crystal & space group & system & theory & result \\
\hline
SrAg$_5$Ga$_2$ & Immm & - & r2SCAN meta-GGA & CIE L* 90; a* value -2; CIELAB b* 10; chroma C* 10 \\
Rb2PbCdCl6 & Fm-3m & - & r2SCAN+rVV10 shifted to the HSE06 gap & photon energy hν at the 10 per micron onset of direct absorption 4.36 eV; α$_{dir}$(589 nm) 0.00 per μm; ideal solar cell efficiency for a 0.5 μm thick absorber with direct absorption only 0.0 % \\
UReB4 & Cmmm & - & r2SCAN meta-GGA & theoretical energy gap including spin-orbit interaction 0.00 eV \\
NbVFe$_2$Sb$_2$ & Pm & - & r2SCAN meta-GGA & total magnetic moment per atom 0.00 μ_B/atom \\
FrMo$_3$O$_8$ & P-3m1 & - & r2SCAN+U shifted to the HSE06 gap & theoretical blueshift of the absorption onset from the bandgap 0.18 eV; photon energy hν at the 10 per micron onset of direct absorption 2.68 eV; α$_{dir}$(589 nm) 0.00 per μm; ideal solar cell efficiency for a 0.5 μm thick absorber with direct absorption only 12.5 % \\
RhSbS$_3$ & Pnma & - & r2SCAN meta-GGA & DOS-weighted average of E − E$_{VBM}$ over occupied S 3p states -3.67 eV \\
PaCu$_4$Ag & F-43m & - & r2SCAN meta-GGA & electron effective mass 13.00 m_e \\
KCuHgCl$_5$ & C2/c & - & r2SCAN+U+rVV10 & cell volume per atom 26.3 Å³ per atom \\
Cs2CeCu3F12 & R-3m & - & r2SCAN meta-GGA & E$_{form}$ -2.73 eV atom⁻¹ \\
Sr2PtCu3Sn4 & P-4m2 & 119Sn Mössbauer spectrum & r2SCAN meta-GGA & average Mössbauer isomer shift (IS) referenced to CaSnO$_3$ or SnO$_2$ 1.90 mm/s \\
CaYAgSe$_3$ & C2/m & - & r2SCAN meta-GGA & mean atoms-in-molecules (AIM) basin volume for Ag 21.3 Å³; mean atoms-in-molecules (AIM) basin volume for Ca 14.7 Å³; mean atoms-in-molecules (AIM) basin volume for Y 15.1 Å³; mean atoms-in-molecules (AIM) basin volume for Se 32.8 Å³ \\
Ti3RhIr2 & Cmmm & - & r2SCAN meta-GGA & nearest-neighbour bond length d(Ti–Ir) 2.69 Å; nearest-neighbour bond length d(Ti–Rh) 2.69 Å \\
MgCN$_2$ & P6$_3$/mmc & - & r2SCAN shifted to the HSE06 gap & photon energy hν at the 1 per micron onset of direct absorption 5.95 eV; theoretical blueshift of the absorption onset from the bandgap 0.98 eV; photon energy hν at the 10 per micron onset of direct absorption 6.47 eV; α$_{dir}$(589 nm) 0.00 per μm; ideal solar cell efficiency for a 0.5 μm thick absorber with direct absorption only 0.0 % \\
NbVO$_5$ & Pnma & - & r2SCAN meta-GGA & bulk modulus divided by modulus of rigidity 2.66; longitudinal speed of sound 7.31 km s⁻¹; speed of sound (transverse waves) 3.66 km s⁻¹; average speed of sound 4.10 km s⁻¹; Debye temperature 480 K; minimum lattice thermal conductivity 1.3 W/(m·K) \\
Cr$_2$CoRu & Pmmm & - & r2SCAN meta-GGA & number of electrons in occupied 3d states per Cr atom 5.0; occupied Cr 3d band centre relative to E$_F$ -2.41 eV; number of electrons in occupied 3d states per Co atom 7.6; occupied Co 3d band centre relative to E$_F$ -2.80 eV; number of electrons in occupied 4d states per Ru atom 7.4; occupied Ru 4d band centre relative to E$_F$ -3.15 eV \\
KHg5Br11 & C2/m & - & r2SCAN+rVV10 & number of electrons in occupied 3p states per K atom 6.0; DOS-weighted average of E − E$_{VBM}$ over occupied K 3p states -12.33 eV; number of electrons in occupied 5d states per Hg atom 9.9; DOS-weighted average of E − E$_{VBM}$ over occupied Hg 5d states -5.65 eV; number of electrons in occupied 4p states per Br atom 5.5; DOS-weighted average of E − E$_{VBM}$ over occupied Br 4p states -1.45 eV \\